Simulation summary

## Gd2GaSbO7 (Imma), compare: mixture
RPBE against the same mixture relaxed again results
E_RPBE(compound) − E_RPBE(competing-phase mixture): 9 meV/atom

## ScAgSn2 (P4/mmm), compare: mixture
RPBE against the same mixture relaxed again results
E_RPBE(compound) − E_RPBE(competing-phase mixture): 14 meV/atom

## K2Ni12As7 (P-6), compare: mixture
RPBE against the same mixture results
E_RPBE(compound) − E_RPBE(competing-phase mixture): 73 meV/atom

## Ca3Ti2O7 (Cmc21), compare: mixture
RPBE against the same mixture relaxed again results
E_RPBE(compound) − E_RPBE(competing-phase mixture): 55 meV/atom

## CaPd4Te2 (P42/mnm), compare: mixture
RPBE against the same mixture relaxed again results
E_RPBE(compound) − E_RPBE(competing-phase mixture): 20 meV/atom

## GaNb4Se8 (F-43m), compare: mixture
RPBE against the same mixture relaxed again results
E_RPBE(compound) − E_RPBE(competing-phase mixture): 29 meV/atom

## YNiGe3 (Cmmm), compare: mixture
RPBE against the same mixture relaxed again results
E_RPBE(compound) − E_RPBE(competing-phase mixture): -9 meV/atom

## AlB2-type TaB2 (P6/mmm), compare: mixture
RPBE against the same mixture relaxed again results
E_RPBE(compound) − E_RPBE(competing-phase mixture): 57 meV/atom